Computed values

crystal, symmetry, case, theory, remark, surface energy σ [J/m²]
Cs3PtO4 (cesium platinum oxide), #139, "(100) surface plane, 16.8 Å film", DFT-PBEsol, -, 0.41
Ru-Cu-Al compound RuCuAl3, #107, "(110) surface plane, 6.6 Å film", DFT-r2SCAN, -, 1.39
Ni-Zn-Al compound Ni3ZnAl2, #123, "(110) surface plane, 6.1 Å film", MACE-MPA-0 (machine-learned potential), -, 1.50
Li-Ta-Co-Ga compound LiTaCoGa, #216, "(110) surface plane, 4.1 Å film", r2SCAN+rVV10, -, 2.23
TiVMo2N4 (titanium vanadium molybdenum nitride), #156, "(11-20) surface plane, 7.0 Å film", HSEsol+SOC, doubtful: it includes the strain energy of another functional's geometry, 2.75
Cd2Mn3O8 (cadmium manganese oxide), #12, "(110) surface plane, 10.0 Å film", DFT-HSE06, not the ground state, 1.10
Sc-Cu-In compound Sc2Cu2In, #127, "(100) surface plane, 10.7 Å film", DFT-PBEsol, -, 1.65
Ta-Ni compound TaNi, #129, "(001) surface plane, 11.5 Å film", MACE-MPA-0 (machine-learned potential), -, 2.61
(100)-oriented Sc4GeO8 surface, #12, 5.0 Å film, SevenNet-l3i5+D3(BJ) (machine-learned potential), -, 1.25
Nb-W-Mo compound Nb3WMo6, #11, "(010) surface plane, 8.9 Å film", PET-OMAD-S (machine-learned potential), -, 2.88
Zr-Au-Al compound ZrAu2Al2, #129, "(100) surface plane, 4.1 Å film", HISS, doubtful: it includes the strain energy of another functional's geometry, 1.36
Sc3AuIn2, P4/mmm, "(101) surface, 12.7 Å film", DFT-HSE06, doubtful: it includes the strain energy of another functional's geometry, 1.30
(100)-oriented tetragonal Ba2CaReO6 surface, -, 8.8 Å film, r2SCAN+SOC, doubtful: it includes the strain energy of another functional's geometry, 1.09
LaCu2SnSb (lanthanum copper tin antimonide), #129, "(110) surface plane, 8.8 Å film", DFT-HSE06, doubtful: it includes the strain energy of another functional's geometry, 0.86
In4GaP5, I-4m2, "(100) surface, 6.1 Å film", DFT-HSE06, -, 0.75
MgPb4Se5 (magnesium lead selenide), #12, "(010) surface plane, 8.4 Å film", HSEsol, doubtful: it includes the strain energy of another functional's geometry, 0.34
Sc2InN3 (scandium indium nitride), #59, "(100) surface plane, 9.6 Å film", HSE12, doubtful: it includes the strain energy of another functional's geometry, 2.56
KZnP (potassium zinc phosphide), #194, "(11-20) surface plane, 4.0 Å film", DFT-r2SCAN, -, 0.52
Ca-Zn-Ga compound Ca2ZnGa6, #12, "(110) surface plane, 10.1 Å film", r2SCAN+D3(BJ), doubtful: it includes the strain energy of another functional's geometry, 1.03
In2Se5 (indium selenide), #87, "(100) surface plane, 10.9 Å film", BLYP+D3, doubtful: it includes the strain energy of another functional's geometry, 0.44
(100)-oriented MgGaNO surface, #29, 14.0 Å film, r2SCAN+SOC, doubtful: it includes the strain energy of another functional's geometry, 1.68
Mg-Hf-Ir compound MgHfIr2, #225, "(110) surface plane, 8.9 Å film", PET-OMat-S (machine-learned potential), -, 1.91
CdHg2S3 (cadmium mercury sulfide), #9, "(010) surface plane, 12.4 Å film", Stillinger-Weber (force field), -, 0.79
YRhGa, Pnma, "(010) surface, 8.5 Å film", r2SCAN+SOC, doubtful: it includes the strain energy of another functional's geometry, 1.47